crystal & case & theory & remark & result \\
\hline
pristine monoclinic HfO$_{2}$($\bar{1}$11) & one impact of a neutral 5 eV O atom, incident along the normal, on a line that passes 0.80 Å from O 1.2 Å below the top and 1.59 Å from Hf 1.2 Å below the top, slab at 0 K, at the moment of the greatest force on the projectile & r²SCAN molecular dynamics & one trajectory, not a mean & projectile force F$_{proj}$ 17.3 eV/Å; r$_{NN}$(projectile–O) 1.22 Å; projectile position along the inward surface normal, with the highest host atom as zero 0.46 Å \\
W(100) without adsorbates & one impact of a neutral 25 eV He atom, incident along the normal, on a line that passes 1.65 Å from W at the top and 1.80 Å from W at the top, slab at 0 K, at the moment of the greatest force on the projectile & r²SCAN molecular dynamics & one trajectory, not a mean & projectile force F$_{proj}$ 77.4 eV/Å; r$_{NN}$(projectile–W) 1.05 Å; projectile position along the inward surface normal, with the highest host atom as zero 0.65 Å; projectile KE 3.08 eV \\
Pt(111) without adsorbates & one impact of a neutral 14.3 eV Xe atom, incident at 45° from the normal, on a line that passes 1.17 Å from Pt at the top and 1.94 Å from Pt at the top, slab at 0 K, at the moment of the greatest force on the projectile & r²SCAN molecular dynamics & one trajectory, not a mean & projectile force F$_{proj}$ 23.0 eV/Å; r$_{NN}$(projectile–Pt) 2.00 Å; projectile position along the inward surface normal, with the highest host atom as zero -1.72 Å; projectile KE 7.05 eV \\
(0001) face of graphite & one impact of a neutral 5 eV Ar atom, incident at 45° from the normal, on a line that passes 1.90 Å from C at the top and 1.47 Å from C at the top, slab at 0 K, at the moment of the greatest force on the projectile & r²SCAN molecular dynamics & one trajectory, not a mean & projectile force F$_{proj}$ 5.0 eV/Å; r$_{NN}$(projectile–C) 2.46 Å; projectile position along the inward surface normal, with the highest host atom as zero -2.05 Å \\